Si₂C (P3m1) (under 2 GPa pressure) was studied in GGA-PBEsol, where its density of states within about 0.4 eV of the Fermi level equals 0.153 states/eV per atom.

Pd5NiTe6 (P-3m1) (on the lattice of Cr5NiTe6) was studied in LDA, where its density of states within about 0.4 eV of the Fermi level equals 0.485 states/eV per atom.

Within GGA-PBE, La₂Ag₃Pd₃Al₄ (Amm2) ((100) plane strained biaxially by -1.6%) is found to have a density of states within about 0.4 eV of the Fermi level of 0.515 states/eV per atom, an energy relative to the unstrained cell of 4.841 meV/atom and a mean in-plane stress, positive in tension of -2.552 GPa.

Ti5TaO10 (Amm2) was studied in LDA, where its density of states within about 0.4 eV of the Fermi level equals 0.486 states/eV per atom.

Within rev-vdW-DF2, GeSn6C7 (R3m) is found to have a density of states within about 0.4 eV of the Fermi level of 0.230 states/eV per atom.

TiCrC₂ (P4/mmm) was studied in GGA-PBEsol, where its density of states within about 0.4 eV of the Fermi level equals 0.668 states/eV per atom, its spin polarisation near the Fermi level equals 40.26 % and its largest spin moment on one atom equals 1.276 μB.

Within GGA-PBE, SrCo₂O₃ (Cmmm) (spin-restricted) (remark: doubtful) is found to have a density of states within about 0.4 eV of the Fermi level of 0.977 states/eV per atom.

Within GGA-PBEsol, HfZr2Ti3N6 (C2/m) (-0.5% biaxial strain in the (001) plane) is found to have a density of states within about 0.4 eV of the Fermi level of 0.411 states/eV per atom, an energy relative to the unstrained cell of 1.057 meV/atom and a mean in-plane stress, positive in tension of -2.979 GPa.

SnSi7 (P21/m) (+1.6% uniaxial strain along [001], other dimensions held) was studied in LDA, where its density of states within about 0.4 eV of the Fermi level equals 0.129 states/eV per atom, its energy relative to the unstrained cell equals 2.662 meV/atom and its uniaxial stress, positive in tension equals 2.505 GPa.

Mg2Cu (Fddd) (+2% uniaxial strain along [010]) was studied in r²SCAN, where its density of states within about 0.4 eV of the Fermi level equals 0.321 states/eV per atom, its energy relative to the unstrained cell equals 2.056 meV/atom and its uniaxial stress, positive in tension equals 1.971 GPa.

Ru₃IrO₈ (Cmmm) ((010) plane strained biaxially by -1%) was studied in LAK, where its density of states within about 0.4 eV of the Fermi level equals 0.481 states/eV per atom, its energy relative to the unstrained cell equals 4.803 meV/atom and its mean in-plane stress, positive in tension equals -6.828 GPa.

Sc₂Pt₈SnSb (R3m) (under 3 GPa pressure) was studied in r2SCAN+rVV10 (remark: doubtful: the average over energy may be far from the value at the Fermi level itself, and can even change the other way), where its density of states within about 0.4 eV of the Fermi level equals 0.402 states/eV per atom.

filled skutterudite LaRu₄P₁₂ (biaxially strained by -2.4% in the (111) plane, cell otherwise fixed) was studied in r²SCAN, where its density of states within about 0.4 eV of the Fermi level equals 0.174 states/eV per atom, its energy relative to the unstrained cell equals 25.29 meV/atom and its mean in-plane stress, positive in tension equals -11.39 GPa.

Within GGA-PBEsol, CrS2 (Fd-3m) (+3% biaxial strain in the (001) plane) is found to have a density of states within about 0.4 eV of the Fermi level of 0.685 states/eV per atom, a spin polarisation near the Fermi level of 77.72 %, a largest spin moment on one atom of 2.261 μB, an energy relative to the unstrained cell of 6.607 meV/atom and a mean in-plane stress, positive in tension of 1.922 GPa.

NbRu₂IrO₈ (Cmm2) (uniaxial [001] strain of -1%) was studied in GGA-PBE, where its density of states within about 0.4 eV of the Fermi level equals 0.477 states/eV per atom.

W₃C (Pnma) ((010) plane strained biaxially by -0.8%) was studied in r²SCAN, where its density of states within about 0.4 eV of the Fermi level equals 0.393 states/eV per atom, its energy relative to the unstrained cell equals 3.292 meV/atom and its mean in-plane stress, positive in tension equals -4.976 GPa.